Calculated properties

OH-terminated α-cristobalite SiO2(101) with 4.9 single Si-OH groups per nm², band of the wag of OH2 bonded to Mg (mixed with the rock of OH2 bonded to Mg; skeletal bend at Si bonded to four O; one mode per cell) at the reacting site before the step Mg-O-H* + Hf(NMe2)4 → Mg-O-Hf(NMe2)3* + HNMe2 (earlier: MgCp2 binds at O-H and loses Cp as CpH, then H2O replaces the grafted group's Cp with OH, releasing CpH), 1.6 nm² cell by rev-vdW-DF2 (remark: not checked against measurements; other bonds also changed, which the equation doesn't show) → IR band intensity per simulation cell (electric field along the surface normal) 25 km/mol